r²SCAN shifted to the HSE06 gap predicts that monoclinic O6PaSr2Tb [P21/c, #14] has a refractive index at long wavelengths of 1.89, an electronic permittivity of 3.59, a refractive index at 589 nm of 1.92, a birefringence at long wavelengths of 0.018, a birefringence at 589 nm of 0.019 and a Abbe number of 47. r²SCAN+U shifted to the HSE06 gap predicts that triclinic Ca2Mn2O7 [P-1, #2] has a refractive index at long wavelengths of 2.11, an electronic permittivity of 4.45, a refractive index at 589 nm of 2.20, a birefringence at long wavelengths of 0.055, a birefringence at 589 nm of 0.068 and a Abbe number of 15.